Co₆Ni₉Ga [P6̄m2], (101̄0) slab | r²SCAN | surface energy: 2.14 J/m²
Hf3TiNi4Ge4 [I-42m], (111) surface, no spin | r²SCAN (remark: may be polar) | surface energy: 2.35 J/m²
MgNi₃O₄ [P4/mmm], (001) slab | r2SCAN+U | surface energy: 1.10 J/m²
Sr3Ca3Pb2O8 [R3m], (12-32) surface | r²SCAN | surface energy: 0.58 J/m²
Ba2SrCa2Ge2N6 [C2/c], (11-1) surface | r²SCAN (remark: may be polar) | surface energy: 1.19 J/m²
LuCuZnTe₃ [R3m], (101̄7) slab | r2SCAN+rVV10 | surface energy: 0.52 J/m²
ordered CoSb₂.₂₅As₀.₇₅ [R3], (123̄2) slab, no spin | r2SCAN+rVV10 (remark: may be polar) | surface energy: 1.21 J/m²
BaSnIr₂O₆ [R3̄], (0001) slab | r²SCAN | surface energy: 0.83 J/m²
rock-salt gallium(II) telluride [Fm3̄m], (311) slab | r2SCAN+rVV10 | surface energy: 0.51 J/m²
RaZrS3 [P63/mmc], (30-31) surface | r2SCAN+rVV10 | surface energy: 0.54 J/m²
K₂GeH₂ [P1̄], (011) slab | r²SCAN | surface energy: 0.16 J/m²
TaW₂Si₅ [P4/mmm], (001) slab | r²SCAN | surface energy: 1.50 J/m²
Cu₂MgTe₂ [Fdd2], (101) slab | r²SCAN (remark: perhaps lowered by a distortion) | surface energy: 0.45 J/m²
Ba₂Pd [P4₂/mnm], (210) slab | PBEsol | surface energy: 0.53 J/m²
P₄O₆Se [P2₁/c], (104̄) slab | r2SCAN+rVV10 | surface energy: 0.15 J/m²
sodium hafnate [C2/m], (131) slab | r²SCAN | surface energy: 0.87 J/m²
NaCoPtO₄ [P4₁22], (001) slab, no spin | r²SCAN | surface energy: 1.39 J/m²
BaCa₂SbN [P6₃/mmc], (112̄3) slab | r²SCAN (remark: may be polar) | surface energy: 0.83 J/m²
Zr3Si2 [P4/mbm], (100) surface | r²SCAN | surface energy: 2.17 J/m²
Li₂CdTe₂ [P3m1], (0001) slab | r2SCAN+rVV10 | surface energy: 0.27 J/m²
Ag₂Bi₄WO₁₀ [Pc], (310) slab | r2SCAN+rVV10 | surface energy: 0.85 J/m²
Cs₂Ge₂Te₅ [P2₁3], (110) slab | r2SCAN+rVV10 | surface energy: 0.20 J/m²
HfTa8MoGa2 [Cccm], (130) surface | r²SCAN | surface energy: 2.51 J/m²
MgHfS₃ [R3̄], (0001) slab | r²SCAN | surface energy: 0.13 J/m²
FeCoNi₂ [P4/mmm], (101) slab | r²SCAN | surface energy: 2.41 J/m²
Be₁₈Si₅C₁₄ [P4̄m2], (001) slab | r²SCAN | surface energy: 3.41 J/m²
WB₆O₁₂ [Pnnm], (011) slab | r²SCAN | surface energy: 0.61 J/m²
HgZnO2 [I-4m2], (112) surface | r2SCAN+rVV10 | surface energy: 0.71 J/m²
Cs2RbKHf2Mo2N8 [P21], (10-1) surface | r²SCAN | surface energy: 1.23 J/m²
digallium pentatelluride [Pnnm], (010) slab | r2SCAN+rVV10 (remark: may be polar) | surface energy: 0.68 J/m²
BaCdTi2O6 [Fm-3m], (100) surface | r²SCAN (remark: perhaps lowered by a distortion) | surface energy: 0.87 J/m²
Sc₃C₄ [P2/c], (110) slab | r²SCAN (remark: perhaps lowered by a distortion) | surface energy: 1.67 J/m²